MgTiCu4 (P4/mmm) by r²SCAN (remark: metallic, and in good metals electrons carry most of the heat) -> Pugh's ratio B/G 3.28, longitudinal acoustic velocity 4.91 km/s, transverse sound velocity 2.29 km/s, mean sound velocity v$_{m}$ 2.57 km/s, Debye temperature (Θ$_{D}$) 322 K, amorphous limit of the lattice thermal conductivity 0.93 W/m·K